First-principles data

When the WN/o-Hf$_{0.5}$Zr$_{0.5}$O$_2$/WN stack in short circuit ((001)-oriented Pca2_1 film, N-terminated (0001) electrodes) (8 cation planes in the ordered alloy film, lattice mismatch taken up by straining the NiAs-type WN, sharp-interface monodomain model, polarization relative to the cubic fluorite parent) is calculated with PBEsol in Quantum ESPRESSO on r2SCAN+rVV10 geometries (remark: the same calculation in HSE06 missed its lab check; the electrode is strained by up to 7.2%; the relaxation didn't fully converge; an electrode reconstructed), the electron SBH at the interface on the tail side of the polarization vector is 1.11 eV, the electron Schottky barrier height with polarization pointing toward the interface is 2.50 eV, the Φ$_p$ (P pointing away from the interface) is 2.98 eV and the φ$_{Bp}$ at the interface where P points from the film into the electrode is 1.60 eV.
We ran PBEsol on r2SCAN+rVV10 geometries on a wurtzite-phase GaN (0001) layer between two grounded N-terminated MoN (0001) contacts (8-cation-layer film, MoN electrodes (NiAs structure) strained to the film's lattice, monodomain, sharp interfaces) (remark: the same calculation in HSE06 missed its lab check; an electrode reconstructed; carriers spilled into the film in r2SCAN+rVV10, so barriers and fields reflect a pinned band edge, not the interface; in GaN, electron barriers came out too high and hole barriers too low) and found that its electron SBH at the interface on the tail side of the polarization vector is -0.86 eV, its electron Schottky barrier height with polarization pointing toward the interface is 1.31 eV, its Φ$_p$ (P pointing away from the interface) is 2.71 eV and its φ$_{Bp}$ at the interface where P points from the film into the electrode is 0.54 eV.